{"formula": "bond scission of adsorbed CHC(O)CCHO that gives CC(O)CCHO* and H* on iridium (100)", "xc": "harmonic transition-state theory on RPBE//rev-vdW-DF2", "lg(k_fwd/s⁻¹) at 200 °C": 3.0, "lg(k_fwd/s⁻¹) at 300 °C": 4.9, "lg(k_fwd/s⁻¹) at 400 °C": 6.2, "300 °C reverse rate constant per site at unit coverages, log10(k/s⁻¹)": 6.5}
{"formula": "the reaction SiHF2* → SiHF* + F* on Pt(111)", "xc": "harmonic transition-state theory on RPBE//rev-vdW-DF2", "lg(k_fwd/s⁻¹) at 200 °C": -6.7, "lg(k_fwd/s⁻¹) at 300 °C": -3.3, "lg(k_fwd/s⁻¹) at 400 °C": -1.0, "300 °C reverse rate constant per site at unit coverages, log10(k/s⁻¹)": 10.1}
{"formula": "surface step Al(CH3)3* + CuI* → Al(CH3)3I* + Cu* on the Al/Cu-terminated (001) surface of η2-CuAl, indexed with b < c < a", "xc": "harmonic transition-state theory on RPBE//rev-vdW-DF2", "remark": "further bonds break past the saddle", "log₁₀(k1/s⁻¹), forward step, per site with θ = 1 for each adsorbed reactant, T = 200 °C": -5.0, "log₁₀(k1/s⁻¹), forward step, per site with θ = 1 for each adsorbed reactant, T = 300 °C": -2.2, "log₁₀(k1/s⁻¹), forward step, per site with θ = 1 for each adsorbed reactant, T = 400 °C": -0.2, "300 °C reverse rate constant per site at unit coverages, log10(k/s⁻¹)": 2.6}
{"formula": "reaction HF* + O* → OH* + F* on Al/Cu-terminated θ-CuAl2(101)", "xc": "harmonic transition-state theory on r²SCAN+rVV10//rev-vdW-DF2", "remark": "the same calculation in rev-vdW-DF2 missed its lab check on barriers", "log₁₀(k1/s⁻¹), forward step, per site with θ = 1 for each adsorbed reactant, T = 200 °C": 12.8, "log₁₀(k1/s⁻¹), forward step, per site with θ = 1 for each adsorbed reactant, T = 300 °C": 12.5, "log₁₀(k1/s⁻¹), forward step, per site with θ = 1 for each adsorbed reactant, T = 400 °C": 12.4, "300 °C reverse rate constant per site at unit coverages, log10(k/s⁻¹)": 3.7}
{"formula": "SiH2Cl2* → SiH2Cl* + Cl* on the Si-terminated TaSi2(10-12) surface with 7.9 CH3O/nm² preadsorbed", "case": "A = 1.53 nm²", "xc": "harmonic transition-state theory on r²SCAN+rVV10//rev-vdW-DF2", "remark": "the same calculation in rev-vdW-DF2 missed its lab check on clean surfaces' barriers; the surface itself rearranges; the layer rearranges into a lower form than its reference; an adsorbed state may be short-lived; it may split as it lands; the layer has a lower arrangement that the search missed; the saddle has no imaginary mode on a rigid slab; counts from the reactant's rearranged layer; the top may be too high, as its layer is in a higher form than the reactant's; the search may have missed a lower arrangement of the layer; may include a further rebuilding of the surface; a lower path, on which other bonds change too, may exist; the barrier may be too low, as DFT didn't follow the whole path", "lg(k_fwd/s⁻¹) at 200 °C": 1.1, "lg(k_fwd/s⁻¹) at 300 °C": 2.7, "lg(k_fwd/s⁻¹) at 400 °C": 3.8}
{"formula": "COOH* → CO* + OH* on D0₂₃ ZrAl3(110) (Al-terminated)", "xc": "harmonic transition-state theory on r²SCAN+rVV10//rev-vdW-DF2", "remark": "the same calculation in rev-vdW-DF2 missed its lab check on barriers", "lg(k_fwd/s⁻¹) at 200 °C": 3.6, "lg(k_fwd/s⁻¹) at 300 °C": 5.2, "lg(k_fwd/s⁻¹) at 400 °C": 6.4, "300 °C reverse rate constant per site at unit coverages, log10(k/s⁻¹)": -3.0}
{"formula": "reaction Al(C2H5)2(EtCp)* → Al(C2H5)2* + (EtCp)* on Al-terminated RuAl(100)", "xc": "harmonic transition-state theory on rev-vdW-DF2", "remark": "this method missed its lab check on barriers; an adsorbate's ring lies on the surface, and has nearly left its metal; no saddle, and the path may rise further", "lg(k_fwd/s⁻¹) at 200 °C": 11.8, "lg(k_fwd/s⁻¹) at 300 °C": 11.9, "lg(k_fwd/s⁻¹) at 400 °C": 12.1}
{"formula": "reaction Rh(acac)(cod)* → Rh(acac)* + cod* on Rh(111) precovered with 10.2 H per nm²", "case": "1.57 nm² cell, acac: acetylacetonate, cod: 1,5-cyclooctadiene", "xc": "harmonic transition-state theory on rev-vdW-DF2", "remark": "this method missed its lab check on clean surfaces' barriers; only an estimate, as no saddle converged; may be too fast, as any rise to the separated fragments isn't counted", "lg(k_fwd/s⁻¹) at 200 °C": -4.3, "lg(k_fwd/s⁻¹) at 300 °C": -0.7, "lg(k_fwd/s⁻¹) at 400 °C": 1.8, "log10 γ (reaction probability per gas-phase collision with the surface, no blocking by the layer, 300 °C)": -0.8}
{"formula": "reaction Zr(CH3O)(MeCp)* → Zr(CH3O)* + (MeCp)* on Si-terminated ZrSi2(021) (axes c < a < b)", "xc": "harmonic transition-state theory on optB88-vdW//rev-vdW-DF2", "remark": "the same calculation in rev-vdW-DF2 missed its lab check on barriers; close to its periodic image, so may depend on the cell's size; the barrier may be too low, as DFT didn't follow the whole path; a much lower path may exist", "lg(k_fwd/s⁻¹) at 200 °C": -5.7, "lg(k_fwd/s⁻¹) at 300 °C": -2.2, "lg(k_fwd/s⁻¹) at 400 °C": 0.2, "300 °C reverse rate constant per site at unit coverages, log10(k/s⁻¹)": 5.7}
{"formula": "CH3C(CH2)CH3(a) → CH3C(CH2)CH2(a) + H(a) on the Al-terminated (10-11) face of Ni2Al3", "xc": "harmonic transition-state theory on rev-vdW-DF2", "remark": "this method missed its lab check on barriers", "lg(k_fwd/s⁻¹) at 200 °C": 1.7, "lg(k_fwd/s⁻¹) at 300 °C": 3.7, "lg(k_fwd/s⁻¹) at 400 °C": 5.1, "300 °C reverse rate constant per site at unit coverages, log10(k/s⁻¹)": 1.8, "log10 of the fraction of gas-phase collisions with the surface that lead to reaction at 300 °C": -1.1}
{"formula": "CH3NCH(a) → CH3N(a) + CH(a), CoSi2(110), Co/Si termination", "xc": "harmonic transition-state theory on RPBE//rev-vdW-DF2", "lg(k_fwd/s⁻¹) at 200 °C": 0.9, "lg(k_fwd/s⁻¹) at 300 °C": 2.9, "lg(k_fwd/s⁻¹) at 400 °C": 4.3, "300 °C reverse rate constant per site at unit coverages, log10(k/s⁻¹)": -1.7}
{"formula": "*RuOF4 → *RuF4 + *O on Ru(0001) predosed with silicon to 11.8 atoms nm⁻²", "case": "A = 1.02 nm²", "xc": "harmonic transition-state theory on optB88-vdW//rev-vdW-DF2", "remark": "the same calculation in rev-vdW-DF2 missed its lab check on clean surfaces' barriers; the surface itself rearranges; an adsorbed state may be short-lived; it may split as it lands; the layer has a lower arrangement that the search missed; no saddle was found on the path; may be too fast, as any rise to the separated fragments isn't counted; further bonds break past the saddle", "lg(k_fwd/s⁻¹) at 200 °C": 13.0, "lg(k_fwd/s⁻¹) at 300 °C": 13.1, "lg(k_fwd/s⁻¹) at 400 °C": 13.1}
{"formula": "reaction HfH(NH2)CpCl* → HfH(NH2)(Cp)* + Cl* on Hf/N-terminated HfN(100)", "xc": "harmonic transition-state theory on r²SCAN+rVV10//rev-vdW-DF2", "remark": "the same calculation in rev-vdW-DF2 missed its lab check on barriers", "lg(k_fwd/s⁻¹) at 200 °C": 8.9, "lg(k_fwd/s⁻¹) at 300 °C": 9.6, "lg(k_fwd/s⁻¹) at 400 °C": 10.1, "300 °C reverse rate constant per site at unit coverages, log10(k/s⁻¹)": 10.4}
{"formula": "the reaction cyclo[CH2CH2CH2CH2CH2CH]* → cyclo[CH2CH2CH2CH2CHCH]* + H* on Si/Ti-terminated Ti5Si3(0001)", "xc": "harmonic transition-state theory on RPBE//rev-vdW-DF2", "remark": "the program warned about an electronic state", "lg(k_fwd/s⁻¹) at 200 °C": 3.4, "lg(k_fwd/s⁻¹) at 300 °C": 5.2, "lg(k_fwd/s⁻¹) at 400 °C": 6.4, "300 °C reverse rate constant per site at unit coverages, log10(k/s⁻¹)": 0.8}
{"formula": "SiH4* + I* → SiH3* + HI* on Si-terminated tetragonal MoSi2(112) at a precoverage of 5.6 I/nm²", "case": "A = 1.24 nm²", "xc": "harmonic transition-state theory on rev-vdW-DF2", "remark": "this method missed its lab check on clean surfaces' barriers; the surface itself rearranges; the layer rearranges into a higher form than its reference, and a lower one may exist; the search may have missed a lower arrangement of the layer", "log₁₀(k1/s⁻¹), forward step, per site with θ = 1 for each adsorbed reactant, T = 200 °C": -1.9, "log₁₀(k1/s⁻¹), forward step, per site with θ = 1 for each adsorbed reactant, T = 300 °C": 0.5, "log₁₀(k1/s⁻¹), forward step, per site with θ = 1 for each adsorbed reactant, T = 400 °C": 2.3}
{"formula": "reaction Ni(Me-amd)2* → Ni(CH3NC(CH3)NCH2)(Me-amd)* + H* on Ni/Si-terminated NiSi(111) precovered with 1.3 Me-amd per nm²", "case": "1.54 nm² cell, Me-amd: N,N'-dimethylacetamidinate", "xc": "harmonic transition-state theory on optB88-vdW//rev-vdW-DF2", "remark": "the same calculation in rev-vdW-DF2 missed its lab check on clean surfaces' barriers; may be too fast, as any rise to the separated fragments isn't counted", "lg(k_fwd/s⁻¹) at 200 °C": 3.1, "lg(k_fwd/s⁻¹) at 300 °C": 4.8, "lg(k_fwd/s⁻¹) at 400 °C": 6.0, "log10 γ (reaction probability per gas-phase collision with the surface, no blocking by the layer, 300 °C)": 0.0}
{"formula": "MoO2* dissociation to MoO* + O* over Si-precovered, Si-terminated Mo3Si(110) (14.8 adatoms/nm²)", "case": "A = 1.35 nm²", "xc": "harmonic transition-state theory on optB88-vdW//rev-vdW-DF2", "remark": "the same calculation in rev-vdW-DF2 missed its lab check on clean surfaces' barriers; the surface itself rearranges; a ligand has nearly left the adsorbed molecule; the layer has a lower arrangement that the search missed; the saddle has no imaginary mode on a rigid slab; a lower path, on which other bonds change too, may exist; the barrier may be too low, as DFT didn't follow the whole path", "lg(k_fwd/s⁻¹) at 200 °C": 8.9, "lg(k_fwd/s⁻¹) at 300 °C": 9.6, "lg(k_fwd/s⁻¹) at 400 °C": 10.1}
{"formula": "bond scission of adsorbed BHI2 that gives BHI* and I* on molybdenum (110)", "xc": "harmonic transition-state theory on optB88-vdW//rev-vdW-DF2", "remark": "the same calculation in rev-vdW-DF2 missed its lab check on barriers; no saddle, as the path falls straight to the products; further bonds break past the saddle", "lg(k_fwd/s⁻¹) at 200 °C": 11.8, "lg(k_fwd/s⁻¹) at 300 °C": 11.9, "lg(k_fwd/s⁻¹) at 400 °C": 12.0, "300 °C reverse rate constant per site at unit coverages, log10(k/s⁻¹)": -15.8, "log10 of the fraction of gas-phase collisions with the surface that lead to reaction at 300 °C": 0.0}
{"formula": "reaction Si(CH3)3(OCH(CH2N(CH3)2)(CH3))* → dmap* + Si(CH3)3* on Cu(111)", "case": "dmap: 1-dimethylamino-2-propoxide", "xc": "harmonic transition-state theory on rev-vdW-DF2", "remark": "this method missed its lab check on barriers", "lg(k_fwd/s⁻¹) at 200 °C": -5.5, "lg(k_fwd/s⁻¹) at 300 °C": -2.6, "lg(k_fwd/s⁻¹) at 400 °C": -0.5, "300 °C reverse rate constant per site at unit coverages, log10(k/s⁻¹)": 0.4, "log10 of the fraction of gas-phase collisions with the surface that lead to reaction at 300 °C": -13.4}
{"formula": "elementary step RhCl(CO)2* → Rh(CO)2* + Cl* on RhAl(110) (Al/Rh termination, Rh precoverage 15.8 nm⁻²)", "case": "A = 1.01 nm²", "xc": "harmonic transition-state theory on optB88-vdW//rev-vdW-DF2", "remark": "the same calculation in rev-vdW-DF2 missed its lab check on clean surfaces' barriers; the surface itself rearranges; may be too fast, as any rise to the separated fragments isn't counted", "lg(k_fwd/s⁻¹) at 200 °C": 11.3, "lg(k_fwd/s⁻¹) at 300 °C": 11.5, "lg(k_fwd/s⁻¹) at 400 °C": 11.6}
{"formula": "the reaction AlI3* → AlI2* + I* on Al/Ni-terminated NiAl(110) precovered with 1.2 iPr-amd per nm²", "case": "1.64 nm² cell, iPr-amd: N,N'-diisopropylacetamidinate", "xc": "harmonic transition-state theory on r²SCAN+rVV10//rev-vdW-DF2", "remark": "the same calculation in rev-vdW-DF2 missed its lab check on clean surfaces' barriers; a bond is so stretched that an adsorbate may be little more than its pieces; an adsorbed state may be short-lived; it may split as it lands; no saddle was found on the path; may be too fast, as any rise to the separated fragments isn't counted", "lg(k_fwd/s⁻¹) at 200 °C": 12.3, "lg(k_fwd/s⁻¹) at 300 °C": 12.6, "lg(k_fwd/s⁻¹) at 400 °C": 12.7}
{"formula": "NiCl2* + Si* → NiCl* + SiCl* on Si-terminated NiSi2(111) with a Si precoverage of 15.6 per nm²", "case": "A = 1.15 nm²", "xc": "harmonic transition-state theory on r²SCAN+rVV10//rev-vdW-DF2", "remark": "the same calculation in rev-vdW-DF2 missed its lab check on clean surfaces' barriers; an adsorbed state may be short-lived; it may split as it lands; the surface itself rearranges; a lower path, on which other bonds change too, may exist; the path may rise further; only an estimate, as no saddle converged", "log₁₀(k1/s⁻¹), forward step, per site with θ = 1 for each adsorbed reactant, T = 200 °C": 7.9, "log₁₀(k1/s⁻¹), forward step, per site with θ = 1 for each adsorbed reactant, T = 300 °C": 8.7, "log₁₀(k1/s⁻¹), forward step, per site with θ = 1 for each adsorbed reactant, T = 400 °C": 9.3}
{"formula": "the reaction Si3H8* → SiH3SiH2SiH2* + H* on Si-terminated NbSi2(10-12) precovered with 3.9 N(CH3)2 per nm²", "case": "1.53 nm² cell", "xc": "harmonic transition-state theory on RPBE//rev-vdW-DF2", "remark": "an adsorbed state may be short-lived; it may split as it lands; the surface itself rearranges; the layer rearranges into a higher form than its reference, and a lower one may exist; the reactant is unbound in this method, so this means little", "lg(k_fwd/s⁻¹) at 200 °C": -0.4, "lg(k_fwd/s⁻¹) at 300 °C": 1.3, "lg(k_fwd/s⁻¹) at 400 °C": 2.5}
{"formula": "reaction Mo((CH3)3CN)2(N(CH3)2)2* → Mo(CH3C(CH2)(CH3)N)((CH3)3CN)(N(CH3)2)2* + H* on Si-terminated Mo5Si3(110)", "xc": "harmonic transition-state theory on r²SCAN+rVV10//rev-vdW-DF2", "remark": "the same calculation in rev-vdW-DF2 missed its lab check on barriers; the barrier may be too low, as DFT didn't follow the whole path", "lg(k_fwd/s⁻¹) at 200 °C": 1.6, "lg(k_fwd/s⁻¹) at 300 °C": 3.5, "lg(k_fwd/s⁻¹) at 400 °C": 4.8, "300 °C reverse rate constant per site at unit coverages, log10(k/s⁻¹)": 1.0, "log10 of the fraction of gas-phase collisions with the surface that lead to reaction at 300 °C": 0.0}